Compound & Symmetry & Case & Functional & Remark & Result \\
\hline
Ta$_2$N & P-3m1 & randomly distributed substitutional Cl on N sites, 3.0 per 100 lattice sites, or 9% of the N sites & r2SCAN on PBEsol geometries & many defects may have changed form on relaxing & Fermi-level DOS per atom 0.42 states/(eV atom) \\
aqueous-phase Si-O bond scission by HF in the SiGe oxide model cluster SiF$_3$-OGe(OH)$_3$ & - & 3 further explicit waters, etchant at 1 mol/L, associative path & B3LYP-D4/C-PCM & this method missed its lab check & ΔG at 25 °C from the lower to the upper of the two points defining the ωB97M-V barrier 20.0 kJ/mol \\